First-principles data

According to PET-OMat-S (machine-learned potential), NbTi3Ge4Si4 (space group C2) (remark: without LO-TO splitting) has an ω_max(Γ) of 384 1/cm.
According to MACE-MPA-0 (machine-learned potential), TiFe2Pd (space group P4mm) (remark: without LO-TO splitting) has an ω_max(Γ) of 221 1/cm.
According to SevenNet-0 (machine-learned potential), Ca2HfMnBi4 (space group P-4m2) (remark: without LO-TO splitting) has an ω_max(Γ) of 115 1/cm.
According to MACE-MPA-0 (machine-learned potential), ZrSi3C4 (space group P3m1) (remark: without LO-TO splitting) has an ω_max(Γ) of 779 1/cm.